Computed values

crystal	space group	case	observed	functional	remark	result
Mg2Sc2Ag3	R-3m	-	-	DFT-r2SCAN	-	energy of formation -0.17 eV per atom
monoclinic NiBi₂	C2/m	+2.4% uniaxial strain along [001]	-	PBEsol+DMFT	-	largest lasting moment of a d shell in the paramagnet 0.047 μB; largest instantaneous moment of a d shell 0.963 μB; mass enhancement of the quasiparticles 1.152
orthorhombic CdMgSeTe	I2₁2₁2₁	-	-	PET-MAD-S 1.6+D3(BJ) (machine-learned potential)	-	energy of formation -0.94 eV per atom
CdZnIn4O8	F-43m	-	-	TASK	-	theoretical band gap 2.71 eV
LaPdZn2Al	Imm2	-	-	HSEsol	-	density of states within about 0.2 eV of the Fermi level 0.579 states/eV per atom; shear modulus (Hill average) 27.45 GPa; Young's modulus (Hill average) 74.49 GPa; Poisson's ratio (Hill average) 0.357; longitudinal speed of sound in a polycrystal 4.233 km/s; transverse speed of sound in a polycrystal 1.998 km/s
Ba2SrCu3O6	C2/m	+0.8% biaxial strain in the (100) plane	-	DFT-r2SCAN	-	energy relative to the unstrained cell 1.345 meV/atom; mean in-plane stress, positive in tension 1.848 GPa
Lu2CrO6	I-42m	on the lattice of Lu2MoO6	-	DFT-HSE06	-	lowest optical phonon at the zone centre (negative if imaginary) 73.50 cm⁻¹
AgCu2AuSn2	I4mm	+3.6% shear strain between [110] and [001]	-	DFT-r2SCAN	without LO-TO splitting	top optical phonon 175 cm⁻¹
tetragonal MgAlGaSnAs₄	I4̄	at 2 GPa	-	HISS	-	theoretical band gap 2.17 eV
Li2TlGaTe4	I-4	-	-	DFT-PBEsol	-	volume 31.3 Å³ per atom
monoclinic InGaAl₂N₄	C2/m	at 12 GPa	-	PBE0	without LO-TO splitting	top optical phonon 760 cm⁻¹
cubic ordered GaP₀.₇₅As₀.₂₅	P4̄3m	-	GaP0.75As0.25 (alloy, F-43m): band gap 2.12 eV (300 K, indirect, single-crystal epitaxial film, optical measurement)	r²SCAN50	-	theoretical band gap 3.95 eV
double perovskite Ba₂ScNbO₆	-	-	-	DFT-PBEsol	without LO-TO splitting	top optical phonon 792 cm⁻¹
rhombohedral Ru₅Al₂	R3̄m	-	-	r²SCAN-L	-	theoretical band gap 0.00 eV
trigonal GaAlAsBi	P3m1	-	-	TASK	-	hole mass (harmonic mean over directions) 0.054 m_e
TaPt8	I4/mmm	-1.6% uniaxial strain along [100]	-	DFT-r2SCAN	without LO-TO splitting	top optical phonon 183 cm⁻¹
trigonal Zn₆S₃Se₂Te	P31m	-	-	DFT-r2SCAN	-	volume 22.0 Å³ per atom
tetragonal TiTaAu	P4/nmm	-	-	DFT-r2SCAN	-	density of states within about 0.2 eV of the Fermi level 0.858 states/eV per atom; Drude plasma energy (mean over directions) 4.439 eV; Drude plasma energy (in the basal plane) 4.860 eV; Drude plasma energy (along c) 3.444 eV; resistivity times mean free path, ρλ (mean over directions) 10.15 10⁻¹⁶ Ω m²; resistivity times mean free path, ρλ (in the basal plane) 8.289 10⁻¹⁶ Ω m²
hexagonal Sr₂ZnCuAs₂	P6̄m2	-	-	PET-MAD-S 1.6 (machine-learned potential)	without LO-TO splitting	top optical phonon 229 cm⁻¹
rhombohedral GaAl₆P₄As₃	R3m	-1% biaxial strain in the (11-20) plane	-	DFT-PBEsol	-	static permittivity 11.2
monoclinic ordered ZnTe₀.₂₅S₀.₇₅	Pm	-	-	rVV10	-	mean electron mass 0.15 electron masses
ZnTl2Se4	I-42m	-	-	DFT-r2SCAN	-	energy of formation -0.42 eV per atom
monoclinic Ba₂SrCdS₄	P2/m	-	-	DFT-r2SCAN	-	hole mass (harmonic mean over directions) 0.649 m_e
Y4Si3Ge	Cm	-	-	DFT-HSE06	-	volume 21.8 Å³ per atom